First-principles data

| crystal | space group | case | method | remark | substitution energy [eV] |
|---|---|---|---|---|---|
| monoclinic Ag$_{2}$HgSnS$_{2}$Te$_{2}$ | No. 5 | arsenic replacing sulfur, 1 in every 8 substituted | PBEsol | - | 0.98 |
| orthorhombic Ti$_{3}$Nb$_{3}$Si$_{4}$ | No. 38 | manganese replacing titanium (6-fold site), 1 in every 9 substituted | r2SCAN | doubtful | 1.78 |
| tetragonal ZnSnBi$_{2}$ | No. 122 | indium replacing tin, 1 in every 8 substituted | r2SCAN | - | -0.17 |
| orthorhombic VNi | No. 62 | cobalt replacing nickel (11-fold site), 1 in every 16 substituted | MACE-MPA-0 (machine-learned potential) | - | 0.05 |
| RaAs3 | C2/m | K substituting for Ra, 1 in 8 | PBEsol | - | 1.24 |
| rhombohedral SnGe$_{11}$ | No. 146 | arsenic replacing germanium (site 2 of 7), 1 in every 44 substituted | PBEsol | - | 0.45 |
| hexagonal GaTe | P63/mmc | Ir substituting for Te, 1 in 16 | rVV10 | - | 2.59 |
| cubic Pt$_{7}$Cu | No. 225 | titanium replacing platinum (next to 2 Cu and 10 Pt), 1 in every 28 substituted | r2SCAN | - | -3.54 |
| wakefieldite (YVO$_{4}$) | - | niobium replacing yttrium, 1 in every 6 substituted | vdW-DF2 | doubtful: it includes the strain energy of another functional's geometry | 5.46 |
| hexagonal Pt$_{2}$Si$_{3}$ | No. 194 | nickel replacing platinum, 1 in every 16 substituted | AM05 | doubtful: it includes the strain energy of another functional's geometry | 0.34 |
| A15 Mo3Al | Pm-3n | Cr substituting for Mo, 1 in 24 | SevenNet-l3i5 (machine-learned potential) | - | 0.38 |
| monoclinic Hf$_{3}$ZrS$_{7}$Se | No. 6 | niobium replacing hafnium (site 2 of 3), 1 in every 6 substituted | SevenNet-l3i5+D3(BJ) (machine-learned potential) | - | 2.20 |
| tetragonal Sr$_{2}$MgIn$_{7}$ | No. 115 | zinc replacing indium (site 2 of 5), 1 in every 28 substituted | HSE06 | - | 0.00 |
| In3AlP4 | I-42m | Ga substituting for In (site 1 of 2), 1 in 12 | PBEsol | - | -0.31 |
| orthorhombic Hf$_{2}$TiGeO$_{8}$ | No. 47 | niobium replacing titanium, 1 in every 4 substituted | r2SCAN | - | 1.66 |
| rhombohedral Nb$_{2}$Cr$_{3}$Fe | No. 166 | tungsten replacing niobium, 1 in every 8 substituted | r2SCAN | - | 0.33 |
| hexagonal ScV$_{2}$B$_{6}$ | No. 191 | niobium replacing vanadium, 1 in every 12 substituted | r2SCAN+rVV10 | - | -0.15 |
| cubic IrSn$_{2}$ | No. 225 | platinum replacing iridium, 1 in every 8 substituted | MACE-MPA-0 (machine-learned potential) | - | -0.66 |
| orthorhombic Pt$_{3}$Ni$_{5}$ | No. 65 | palladium replacing platinum (next to 8 Ni and 4 Pt), 1 in every 12 substituted | PET-OMat-S (machine-learned potential) | - | 0.21 |
| trigonal In$_{3}$GaN$_{4}$ | No. 156 | silicon replacing nitrogen (site 2 of 4), 1 in every 16 substituted | r2SCAN | - | 3.78 |
| Ti3Ni4Ge2Si2 | C2/m | Au substituting for Ni, 1 in 12 | AM05 | doubtful: it includes the strain energy of another functional's geometry | 1.70 |
| ZrTi3V8 | P3m1 | Ta substituting for Ti (next to 1 Ti, 12 V and 3 Zr), 1 in 9 | r2SCAN | - | -0.65 |
| tetragonal Zr$_{2}$AgIn | No. 123 | cadmium replacing silver, 1 in every 8 substituted | HSE06 | doubtful: it includes the strain energy of another functional's geometry | -0.18 |
| tetragonal Mn$_{2}$Ir$_{9}$Rh | No. 123 | gold replacing rhodium, 1 in every 4 substituted | MACE-MPA-0 (machine-learned potential) | - | 1.53 |
| NbPt12Al3 | P4/mmm | In substituting for Al (site 2 of 2), 1 in 6 | PET-OMAD-S (machine-learned potential) | - | 1.36 |
| rhombohedral Cd$_{4}$Hg$_{3}$Te$_{7}$ | No. 160 | manganese replacing cadmium (site 3 of 4), 1 in every 12 substituted | GAM | doubtful: it includes the strain energy of another functional's geometry | 0.05 |
| Pb3O4 | P42/mbc | Cr substituting for Pb (6-fold site), 1 in 12 | PBEsol | - | -2.44 |
| tetragonal MgInAlSe$_{4}$ | No. 82 | silicon replacing aluminum, 1 in every 8 substituted | HSE06 | doubtful: it includes the strain energy of another functional's geometry | 2.91 |
| rhombohedral Mn$_{2}$Pd$_{4}$SnSb | No. 166 | cobalt replacing manganese, 1 in every 8 substituted | PBEsol | - | 0.80 |
| Ti6Pb2O | P-3m1 | Mn substituting for Pb, 1 in 6 | LDA | doubtful: it includes the strain energy of another functional's geometry | 1.30 |
| hexagonal TaWMo$_{2}$Se$_{8}$ | No. 187 | chromium replacing molybdenum, 1 in every 6 substituted | rev-vdW-DF2 | - | 0.79 |
| Fe2PtNi | I4/mmm | Zn substituting for Fe, 1 in 16 | PET-OMat-S (machine-learned potential) | - | -0.25 |